Calculated properties

[DFT-LDA] WMo3Se4Te4, neutral Te vacancy (site 2 of 4) in a sheet, 72-atom cell (remark: doubtful): ionisation energy = 5.74 eV
[HSE06 hybrid DFT] K2OsBr6 (dipotassium hexabromoosmate) (C2/m), (110) surface, film 11.7 angstroms in thickness: ionisation energy = 6.20 eV
[r2SCAN+SOC] LaYP2 (R-3m), (10-10) surface, 10.6 Å film: ionisation energy = 3.40 eV
[r2SCAN meta-GGA] Ca2AsI (11-20) surface (R-3m), film 4.3 angstroms in thickness: ionisation energy = 4.11 eV